First-principles data

PH3 adsorbed on bare α-quartz SiO2(0001), closed by siloxane bridges, coverage 0.70 per nm², intact by HSE06-D3//r2SCAN+rVV10 (remark: not checked against measurements) → electronic adsorption energy ΔE_ads, exothermic negative -0.23 eV